Computed values

DFT (r2SCAN) run on tetragonal Zn2PdNi in P4/mmm, no. 123 finished: DOS at the Fermi level = 0.27 per eV per atom
hybrid DFT (HSE06) run on Cs2LiV3F12 in R-3 finished: calculated band gap = 3.3 eV
DFT (r2SCAN) run on tetragonal TaCu2SmSr2O8 in P4/mmm, no. 123 finished: Neel point ignoring 4f magnetism = 245 K, mean-field transition temperature TMF without 4f moments = 403 K, Weiss constant θ without 4f-electron moments = -301 K, bandwidth of the spin-wave dispersion = 427 meV, speed of the fastest magnons = 150 km/s, lowest spin-wave speed c_min = 14 km/s
DFT (r2SCAN) run on orthorhombic Zn2Rh3Ni in Cmmm, no. 65 finished: DOS at the Fermi level = 0.49 per eV per atom
DFT (r2SCAN) run on triclinic Ga2Zn4Mg in P-1, no. 2 finished: ε2^inter(3 eV) = 15, ε2^inter(5 eV) = 2.2
DFT (r2SCAN) run on orthorhombic In5Mg3Ba2 in Ibam, no. 72 finished: worst-axis ρ0λ = 32.7 ×10⁻¹⁶ Ω m²
r2SCAN+U shifted to the HSE06 gap run on orthorhombic CaMnSiO5H in P212121, no. 19 finished: long-wavelength limit of the optical refractive index n∞ = 1.84, ε_inf = 3.37, refractive index at 589 nm = 1.88, double refraction at long wavelengths = 0.071, birefringence (λ = 589 nm) = 0.086, Abbe value = 25 [experimental value: refractive index 1.855 (mozartite, at 589 nm, middle principal value)]
hybrid DFT (HSE06) run on triclinic C24H14F12N4O8Rh2 in P-1, no. 2 finished: calculated smallest direct gap = 1.46 eV, calculated fundamental gap including spin–orbit effects = 1.37 eV